Calculations on Cu substituted at the Ti position in non-crystalline TiB₂ (sample mean, one value per site) with r2SCAN (remark: not checked against measurements; a learned potential made the glass) yield a substitutional formation energy referenced to bulk Cu and bulk Ti of 2.52 eV.
Calculations on Ni_Rh in cubic Rh (Fm3̄m) with RPBE on r2SCAN geometries (remark: not checked against measurements) yield a dissolution energy of Ni, referenced to bulk Ni of 0.22 eV.